{"formula": "KNaBaSnO4", "sg": "P-1", "xc": "PBEsol", "formation energy [eV per atom]": -1.8}